Computed values

Q: What does rev-vdW-DF2 give for BH2_ads on molybdenum (111)?
A: The minimum adsorbate–surface B–Mo distance is 2.32 Å, the minimum adsorbate–surface H–Mo distance is 1.97 Å and the intra-adsorbate B–H bond length is 1.28 Å.